Computed values

TASK on r2SCAN+rVV10 geometries gives Br-substituted γ-InSe (R3m, 2% Br on the Se site, 3.4×10²⁰ cm⁻³) (bulk layered crystal, periodic array of neutral dopants, site beside 3 In (in its layer's upper half, along z), at the undoped r2SCAN+rVV10 lattice, site symmetry 3m, no spin-orbit coupling) (remark: the same calculation in HSE06 missed its lab check; another form is close in energy, and other methods may prefer it; the sampled k-points may miss some valleys) an optical effective mass of the electrons of 0.384 m_e and a unscreened plasma energy of 1.10 eV.
TASK on r2SCAN geometries gives diamond (Fd-3m) with As on 3.12% of the C sites (5.5×10²¹ cm⁻³) (periodic array of neutral dopants, at the undoped r2SCAN lattice, no spin-orbit coupling) (remark: the same calculation in HSE06 missed its lab check) an optical effective mass of the electrons of 0.456 m_e and a unscreened plasma energy of 4.09 eV.